Calculated properties

We ran r2SCAN on W substituting for Ru at the Σ5 (310)[001] symmetric tilt grain boundary in RuAl with the CsCl structure (one solute atom per 0.84 nm²) (remark: not checked against measurements) and found that its E_seg at the most stable segregation site, relative to a substitutional site in bulk RuAl (negative if bound) is -1.18 eV.